Within HSE06 with spin–orbit coupling, holes in the valence band of Ba2Ca2BiSbO (I4mm) is found to have a S (300 K, doping 1e+18 cm⁻³) of 357 μV K⁻¹, a S (300 K, doping 1e+19 cm⁻³) of 176 μV K⁻¹ and a S (300 K, doping 1e+20 cm⁻³) of 46 μV K⁻¹.
Conduction electrons in PtSi3As2 (P1) was studied in HSE06 with spin–orbit coupling, where its S (300 K, doping 1e+18 cm⁻³) equals -367 μV K⁻¹, its S (300 K, doping 1e+19 cm⁻³) equals -186 μV K⁻¹, its S (300 K, doping 1e+20 cm⁻³) equals -100 μV K⁻¹ and its S (300 K, doping 1e+21 cm⁻³) equals -26 μV K⁻¹.
Holes in the valence band of Ca4Nb2O9 (P2_1/c) was studied in r²SCAN with spin–orbit coupling (remark: The holes are so heavy that they may hop rather than move in bands, which the calculation assumes), where its S (300 K, doping 1e+18 cm⁻³) equals 745 μV K⁻¹, its S (300 K, doping 1e+19 cm⁻³) equals 547 μV K⁻¹, its S (300 K, doping 1e+20 cm⁻³) equals 349 μV K⁻¹ and its S (300 K, doping 1e+21 cm⁻³) equals 154 μV K⁻¹.
Within HSE06 with spin–orbit coupling, holes in the valence band of cotunnite-type thorium(IV) sulfide is found to have a S (300 K, doping 1e+18 cm⁻³) of 439 μV K⁻¹, a S (300 K, doping 1e+19 cm⁻³) of 254 μV K⁻¹, a S (300 K, doping 1e+20 cm⁻³) of 130 μV K⁻¹ and a S (300 K, doping 1e+21 cm⁻³) of 62 μV K⁻¹.
Holes in the valence band of tetragonal ADP was studied in r²SCAN with spin–orbit coupling (remark: The holes are so heavy that they may hop rather than move in bands, which the calculation assumes), where its S (300 K, doping 1e+18 cm⁻³) equals 820 μV K⁻¹, its S (300 K, doping 1e+19 cm⁻³) equals 621 μV K⁻¹, its S (300 K, doping 1e+20 cm⁻³) equals 423 μV K⁻¹ and its S (300 K, doping 1e+21 cm⁻³) equals 227 μV K⁻¹.
Holes in the valence band of Zr3Pd4Bi2Sb2 (I-42m) was studied in HSE06 with spin–orbit coupling, where its S (300 K, doping 1e+18 cm⁻³) equals 528 μV K⁻¹, its S (300 K, doping 1e+19 cm⁻³) equals 330 μV K⁻¹, its S (300 K, doping 1e+20 cm⁻³) equals 137 μV K⁻¹ and its S (300 K, doping 1e+21 cm⁻³) equals 46 μV K⁻¹.
Holes in the valence band of orthorhombic scandium tungstate was studied in r²SCAN with spin–orbit coupling (remark: The holes are so heavy that they may hop rather than move in bands, which the calculation assumes), where its S (300 K, doping 1e+18 cm⁻³) equals 711 μV K⁻¹, its S (300 K, doping 1e+19 cm⁻³) equals 512 μV K⁻¹, its S (300 K, doping 1e+20 cm⁻³) equals 316 μV K⁻¹ and its S (300 K, doping 1e+21 cm⁻³) equals 128 μV K⁻¹.
Within r²SCAN with spin–orbit coupling, conduction electrons in K3Y(BO3)2 (Pnnm) is found to have a S (300 K, doping 1e+18 cm⁻³) of -423 μV K⁻¹, a S (300 K, doping 1e+19 cm⁻³) of -231 μV K⁻¹ and a S (300 K, doping 1e+20 cm⁻³) of -78 μV K⁻¹.
Within r²SCAN with spin–orbit coupling, holes in the valence band of CaSnTeO6 (P312) (remark: The holes are so heavy that they may hop rather than move in bands, which the calculation assumes) is found to have a S (300 K, doping 1e+18 cm⁻³) of 752 μV K⁻¹, a S (300 K, doping 1e+19 cm⁻³) of 553 μV K⁻¹, a S (300 K, doping 1e+20 cm⁻³) of 357 μV K⁻¹ and a S (300 K, doping 1e+21 cm⁻³) of 174 μV K⁻¹.
Within r²SCAN with spin–orbit coupling, holes in Mg6CdZnO8 (P4/mmm) is found to have a S (300 K, doping 1e+18 cm⁻³) of 515 μV K⁻¹, a S (300 K, doping 1e+19 cm⁻³) of 317 μV K⁻¹, a S (300 K, doping 1e+20 cm⁻³) of 123 μV K⁻¹ and a S (300 K, doping 1e+21 cm⁻³) of 14 μV K⁻¹.
Holes in ScVO4 (Cmcm) was studied in HSE06 with spin–orbit coupling, where its S (300 K, doping 1e+18 cm⁻³) equals 721 μV K⁻¹, its S (300 K, doping 1e+19 cm⁻³) equals 522 μV K⁻¹, its S (300 K, doping 1e+20 cm⁻³) equals 324 μV K⁻¹ and its S (300 K, doping 1e+21 cm⁻³) equals 129 μV K⁻¹.
Holes in the valence band of Bi3SbTe6 (R-3m) was studied in HSE06 with spin–orbit coupling, where its S (300 K, doping 1e+18 cm⁻³) equals 214 μV K⁻¹, its S (300 K, doping 1e+19 cm⁻³) equals 255 μV K⁻¹, its S (300 K, doping 1e+20 cm⁻³) equals 110 μV K⁻¹ and its S (300 K, doping 1e+21 cm⁻³) equals 30 μV K⁻¹.